formula  symmetry  system  theory  remark  result
the gas-phase dissociative electron attachment e⁻ + ZrCpBr → ZrCp⁻ + Br  -  -  CCSD(T)//ωB97X-D3(BJ)  not checked against measurements  thermochemical threshold energy at 0 K 4.15 eV
gas-phase reaction Hf(SiH3)(OMe)3 → Hf(SiH3)(OMe)2 + OMe  -  -  PBE0-D3(BJ)  -  Hf-O distance to the leaving ligand in the reactant 1.901 Å; total Wiberg-Mayer bond order to the leaving ligand 1.04; relaxed force constant of the bond that breaks 425 N/m; Bader charge on the leaving ligand in the reactant -0.65 e; electronic dissociation energy to unrelaxed fragments 535 kJ/mol
a single Ru adatom on Ta(110) with Ag in a quarter of its top layer  -  -  transition-state theory on PBEsol with r2SCAN+rVV10's prefactor  not checked against measurements; the added element's arrangement is assumed  rate per path of hopping in the easiest direction (25 °C) 1.7e-13 s⁻¹; rate per path of hopping in the easiest direction (100 °C) 1.9e-08 s⁻¹; rate per path of hopping in the easiest direction (250 °C) 0.012 s⁻¹; rate per path of hopping in the easiest direction (400 °C) 18 s⁻¹
the asymmetric 44.4° grain boundary (1 -11 5)/(-1 -1 1) (Σ21) in CsCl-type RuAl  -  -  r2SCAN meta-GGA  -  radius of the largest interstitial hole, to the nearest nucleus 2.13 Å
amorphous In-Ga-Zn oxide (In:Ga:Zn = 1:3:6)  -  Ga atom (bonded to 4 O; 2.95 Å from the defect) at interstitial H (charge +1; as a hydroxyl; nearest metals Zn at 2.5 Å, Zn at 2.5 Å, In at 2.7 Å, Ga at 2.9 Å and Zn at 3.0 Å)  HSE06 on r2SCAN geometries  such values missed their lab check; a learned potential made the glass; the structure isn't a minimum in HSE06  quadrupole coupling C_Q of ⁷¹Ga 12.2 MHz
gaseous VH(SiH3O)Cl3  -  -  ωB97X-D3(BJ)  -  dipole moment 2.57 D
splitting of adsorbed MoOCl2 into adsorbed MoOCl and one chlorine adatom on the silicon-terminated (10-11) plane of hexagonal MoSi2  -  -  RPBE//rev-vdW-DF2  -  activation barrier from the adsorbed reactant 0.81 eV
zinc-blende GaP  F-43m  interstitial F, charge -1, no free-carrier scattering, 1e20 defects/cm³  r2SCAN + T-matrix and Boltzmann transport  this method missed its lab check on dopants that give free carriers; the defect's scattering is probably a little low  lattice thermal conductivity at 200 K 69.1 W/(m K); lattice thermal conductivity at 400 K 36.6 W/(m K); lattice thermal conductivity at 600 K 25.5 W/(m K)
SiO2 in the amorphous state  -  reaction Si-O + CH3OH → Si-OCH3 + H-O of one molecule with one Si-O bond, site selected as typical, Si–O distance 1.61 Å, first shell of 4 O for the attacked Si and 2 Si for the leaving O, Si–O–Si = 158°  r2SCAN on r2SCAN+rVV10 geometries  the same calculation in r2SCAN+rVV10 missed its lab check on reaction energies; a learned potential made the glass  reaction energy (from the free gas and the empty glass, negative if favourable) 0.78 eV
a-InGaZnO (In:Ga:Zn = 3:1:2)  -  In atom (bonded to 6 O; 3.80 Å from the defect) at an O vacancy holding two H (charge +2; as one H on metal and a hydroxyl; the missing O was bonded to 2 In, 1 Ga and 1 Zn; nearest metals In at 2.0 Å, In at 2.2 Å, Ga at 2.2 Å, Zn at 2.9 Å and Ga at 3.4 Å)  r2SCAN meta-GGA  such values missed their lab check, which had only other elements; a learned potential made the glass; the sign means little, as η is near 1  quadrupole coupling C_Q of ¹¹⁵In 381 MHz; field-gradient asymmetry η 0.92
gaseous Al(vinyl)  -  name: vinylaluminium  PBE0-D3(BJ)//ωB97X-D3(BJ)  not checked against measurements  vertical ionization energy 7.81 eV; adiabatic ionization energy 7.69 eV
amorphous Al2O3 film surface with an areal OH density of 7.2/nm²  -  dicarbonyl(methylcyclopentadienyl)(nitrosyl)molybdenum adsorbed on a full inhibitor layer of bis(dimethylamino)dimethylsilane (bound by SiMe2(NMe2)2 + H* → SiC4H12N* + C2H7N; 1.8 per nm²), less one molecule per cell,, lateral cell area: 1.11 nm²  ωB97M-V//r2SCAN+rVV10  not checked against measurements; one patch of a glass that a learned potential made; the slab has a lower form  molecular adsorption energy (negative if bound) -1.25 eV
bulk solid Sc(C5H5)3  -  molecular crystal, space group P212121, 4 formula units per primitive cell, hypothetical packing copied from the Yb analogue  PBE0-D4//rev-vdW-DF2  the same calculation in rev-vdW-DF2 missed its lab check on differences between like compounds; melting and decomposition are ignored; this method overstates metal-organics' vapor pressures, on average over tenfold  log10 of the vapor pressure in Pa (25 °C) -1.6; log10 of the vapor pressure in Pa (125 °C) 2.7; log10 of the vapor pressure in Pa (175 °C) 4.1; log10 of the vapor pressure in Pa (225 °C) 5.2; sublimation temperature at a vapor pressure of 1 Torr 382 K
COOH adsorbed on Rh(111) already carrying 6.0 CO adsorbates per square nanometre  -  simulation cell of 1.01 nm² in the surface plane  rev-vdW-DF2  -  net Bader charge on the adsorbate -0.13 e; work function change on adsorption -0.21 eV; highest harmonic wavenumber of the adsorbate 3348 cm-1
stepped Si(001)-(2×1) with rebonded SB steps, H-terminated except at the reaction site  -  reaction Al(CH3)3(g) → Al(CH3)2* + CH3* (dissociative adsorption) at two neighbouring rebonded atoms at a step's foot (bare Si and bare Si), 4.73 nm² slab cell  r2SCAN+rVV10  not checked against measurements  adsorption energy before reaction (negative if bound) -0.85 eV; reaction energy (from the separated reactants to the product) -2.78 eV
ε-TiH2  I4/mmm  r2SCAN structure  LAK + Boltzmann transport with a constant relaxation time  the same calculation in r2SCAN missed its lab check on Hall coefficients for a constant mean free path  ordinary weak-field Hall coefficient at 295 K (negative if electron-like) (field along a) -3.28 ×10⁻¹⁰ m³/C; ordinary weak-field Hall coefficient at 295 K (negative if electron-like) (field along c) -7.14 ×10⁻¹⁰ m³/C; ordinary weak-field Hall coefficient at 295 K (negative if electron-like) (averaged over directions) -4.57 ×10⁻¹⁰ m³/C
CsCl-type OsAl  -  r2SCAN-relaxed structure  r2SCAN + SOC  -  mean Fermi velocity 7.80 ×10⁵ m/s
polar orthorhombic (Pca21) HfO2 with Zr on 75% of the cation sites, with the dopants filling adjacent cation planes in turn, normal to the polar phase's c axis  -  stress-free, Zr24Hf8O64 cell, uniform polarization reversal with oxygen crossing the cation planes, through Pbcm  HSE06 on r2SCAN+rVV10 geometries  not checked against measurements  switching barrier 173.0 meV per formula unit
3C-SiC  F-43m  Al on C's site, charge +1, 2 unpaired electrons, no free-carrier scattering, 1e20 defects/cm³  r2SCAN + T-matrix and Boltzmann transport  this method missed its lab check on dopants that give free carriers; leaves out scattering by the defect's spin or reorientation; may not be converged in the phonon mesh; rough, as its electronic state depends on the k-points  lattice thermal conductivity at 300 K (with only the defect's mass change) 431 W/(m K)
interstitial O at the coincidence interface of tetragonal MoSi2(110) with Ti(0001)  -  A = 0.71 nm² per solute, coincidence lattice of 4:9 surface meshes, azimuthal rotation 0.1°, Ti strained by 2.8% and 2.5%  r2SCAN meta-GGA  this method missed its lab check; an idealized interface, with no sites tried inside the Ti; the conductor would break within itself first  Rice-Wang change in the work of separation per solute atom (negative if embrittling) (solute on the Ti fracture surface) -1.36 eV; change in the work of separation per area (solute on the Ti fracture surface) -0.31 J/m²
SiGe cluster model Si(GeH3)3-H undergoing Si-H oxidation by H2O2 in water  -  3 additional explicit water molecules, 1 M etchant, stepwise oxidation  PBE0-D3(BJ)/SMD//B3LYP-D4  this method missed its lab check  Gibbs energy barrier at 25 °C (largest rise from the reactants or any minimum reached first) 133.0 kJ/mol; log10 of the Eyring rate per bond in s⁻¹ (25 °C, 1 mol/L of etchant) -10.5
H interstitial in amorphous In-Zn-O (In:Zn = 5:1)  -  Δμ = 0 relative to ½H2, EF = CBM, sample 1 with 174 atoms  HISS  a learned potential made the glass; the activation energy is too high, to judge by measurements  lowest formation energy plus long-range migration barrier (charge +1) 0.01 eV
polar orthorhombic (Pca21) HfO2 with Ca on 3.12% of the cation sites and compensating vacancies on 1.56% of the O sites  -  clamped to the polar phase's (111) plane at +3% biaxial strain, in its own lowest orientation, one quasi-random Hf31CaO63 cell  DFT-LDA  not checked against measurements  shortest edge of the pseudocubic cell 5.046 Å; middle edge of the pseudocubic cell 5.060 Å; longest edge of the pseudocubic cell 5.243 Å
reaction PtO3(g) + e⁻ → PtO2⁻(g) + O(g)  -  -  PBE0-D3(BJ)//ωB97X-D3(BJ)  not checked against measurements  thermochemical threshold energy at 0 K -0.23 eV